{"compound": "Sr3SiO5", "space_group": "P4/ncc", "system": "Re substituting for Sr (6-fold site), 1 in 12", "method": "r2SCAN", "total magnetization of the cell [Bohr magnetons]": 5}
{"compound": "monoclinic In5AlN3As3", "space_group": "Cm", "system": "Se(As) (site 2 of 3), 1 in 9", "method": "PBEsol", "electronic DOS in a window of about ±0.4 eV centered on the Fermi energy [states/eV per atom]": 0.102}